First-principles data

| Formula | Space group | Case | Method | Remark | Result |
|---|---|---|---|---|---|
| IrCo2 | P-6m2 | - | SevenNet-l3i5 (machine-learned potential) | not the ground state | E_form 0.0 eV atom⁻¹ |
| HfCrAl6 | P4/mmm | Mo(Cr) defect, on 1 of 4 sublattice sites | LAK | - | D(E) averaged from about 0.4 eV below to about 0.4 eV above EF 0.292 states/eV per atom; spin polarisation of the electronic states near the Fermi level -16.47 %; total spin magnetic moment of the cell 8.507 μ_B; largest local spin magnetic moment μ_spin 3.114 μ_B |
| BaMn2Sn2 | I4/mmm | - | DFT (r2SCAN) | - | D(E) averaged from about 0.4 eV below to about 0.4 eV above EF 0.313 states/eV per atom; largest local spin magnetic moment μ_spin 3.935 μ_B |
| V4Mo(0001) surface | R-3m | 4.3 Å thick | vdW-DF2 | - | D(E) averaged from about 0.2 eV below to about 0.2 eV above EF 1.110 states/eV per atom |
| dicobalt carbide (Co2C) | Pnnm | - | r2SCAN+SOC | - | D(E) averaged from about 0.4 eV below to about 0.4 eV above EF 0.990 states/eV per atom |
| InGaAl2N4 | I-42m | V(Ga)⁰ defect, supercell size: 32 atoms, reference: pure elements | DFT (r2SCAN) | - | energy of formation 7.3 eV |
| Cs2CaCl2I2 | I4/mmm | Br substituting for I, 1 in 10 | DFT-PBEsol | - | substitution energy -0.4 eV |
| NiAs-type aluminum phosphide(11-20) surface | P6_3/mmc | 5.4 Å thick | DFT-PBEsol | - | specific surface energy 1.2 J/m2 |
| cubic Y2O3 | Ia-3 | Ce substituting for Y (site 1 of 2), 1 in 16 | DSH | - | calculated HOMO-LUMO energy gap ΔEHL 5.181 eV; total spin magnetic moment of the cell 1 μ_B; largest local spin magnetic moment μ_spin 0.937 μ_B |
| Co3Ni2Ag | P-6m2 | (11-20) surface, 5.1 Å film | hybrid DFT (HSE06) | - | calculated electronic band gap 0.0 eV |
| Co11Pd3 | P3m1 | - | SevenNet-l3i5 (machine-learned potential) | - | elastic constant C44 60.56 GPa; Poisson's ratio (Hill) 0.356 |
| BaMgGaSn2(100) surface | I-4m2 | 9.4 Å thick | PET-OMAD-S (machine-learned potential) | - | specific surface energy 0.5 J/m2 |
| manganese selenide (MnSe) | Pmm2 | Ag(Mn) defect (7-fold site), on 1 of 12 sublattice sites | PBEsol+DMFT | - | largest long-lived d-shell local moment in the paramagnetic state 4.754 μ_B; instantaneous d-shell moment (maximum over sites) 4.781 μ_B |
| Ta5VCr2 | I4/mmm | - | hybrid DFT (HSE06) | - | E_form 0.3 eV atom⁻¹ |
| YInBi2 | P4/mmm | - | DFT (r2SCAN) | - | E_form -0.5 eV atom⁻¹ |
| Co2Cu4Al | Cm | - | DFT-PBEsol | - | magnetization M 0.4 μ_B/atom |
| HfZr2Pt2Se10 | C2/m | - | r2SCAN+D3(BJ) | - | orientationally averaged effective hole mass (harmonic average) 0.573 m₀; excess enthalpy over a mechanical mixture of C2/m Hf3Pt2Se10 and C2/m Zr3Pt2Se10 0.905 meV/atom |
| Ca3PdCu(010) surface | P2_1/m | 8.3 Å thick | optB88-vdW | - | D(E) averaged from about 0.2 eV below to about 0.2 eV above EF 0.549 states/eV per atom |
| Hf2Ti2Al3 | Cmmm | neutral Hf vacancy, 28-atom cell, from the pure elements | r2SCAN+SOC | doubtful: it includes the strain energy of another functional's geometry | energy of formation 4.0 eV |
| Nb2Mn3Ge | R-3m | Ta(Nb) defect, 12.5% Ta doping | DFT-PBEsol | - | unit cell dimension a 4.816 Å; lattice constant c 11.96 Å; ⟨d⟩ from the doped site to its 16 NNs 2.865 Å; change in average atomic volume -0.058 % |
| TaRe3S4Te4 | R3m | As(S) defect (next to 3 Re), on 1 of 16 sublattice sites | mBEEF | - | substitution energy 0.8 eV |
| NbMoS2Se2 | P-6m2 | - | DFT (r2SCAN) | - | D(E) averaged from about 0.4 eV below to about 0.4 eV above EF 0.475 states/eV per atom |
| Au4InSb | P2/c | In(Au)⁰ defect (site 2 of 2), supercell size: 24 atoms, reference: pure elements | r2SCAN+D4+SOC | doubtful: it includes the strain energy of another functional's geometry | energy of formation 0.0 eV |
| Li3SbNi2O6(010) surface | C2/m | 4.5 Å thick | r2SCAN+SOC | - | electron affinity (EA) 4.2 eV |